Computed values

| crystal | symmetry | functional | remark | enthalpy of mixing ΔH_mix from the P-3m1 end members Cu3Ru3Ir2 and Cu3Ru3Nb2 [meV/atom] |
|---|---|---|---|---|
| Cu6Ru6Nb3Ir | P3m1 | LDA | doubtful: it includes the strain energy of another functional's geometry | 17.88 |